Computed values

According to SG4, B3CHf15N11 (space group Cm, monoclinic) has a density of states N(E) averaged over approximately EF ± 0.4 eV of 0.234 states/eV per atom. According to MACE-MPA-0 (machine-learned potential), the Nb_V defect (14-fold site) in V8W (space group I4/mmm, tetragonal) (1-in-24 replacement) has a substitution energy of 0.25 eV. According to r2SCAN+rVV10, the (11-20) surface of Nb10Ge7 (space group P-31m) (7.8 Å film) has a work function of 4.12 eV. According to HSE, the I_Se defect (next to 1 Cd and 3 Mg) in CdMgSe3Zn (space group P3m1, trigonal) (1-in-12 replacement) has a calculated maximum gap around the Fermi energy of 1.753 eV and a calculated E_gap (HOMO-LUMO) of 0.000 eV. At the r2SCAN-L level, the neutral v_Te defect in Ca3NTe (space group Pm-3m, cubic) (40-atom supercell, elemental reference states) (remark: doubtful: it includes the strain energy of another functional's geometry) shows an E_form of 3.67 eV. At the GGA-PBEsol level, the (110) surface of CoPt2Pd (space group P4/mmm) (3.8 Å film) shows a magnetization M of 0.76 μ_B/atom. At the GGA-PBEsol level, the (100) surface of Cd3Zn2SeTe4 (space group Imm2) (8.8 Å film) shows a surface energy per unit area of 0.27 J/m2. At the GGA-PBEsol level, the Co_V defect (next to 6 N) in C3N3V2Zr4 (space group P3m1, trigonal) (1-in-6 replacement) shows a substitution energy of 2.51 eV.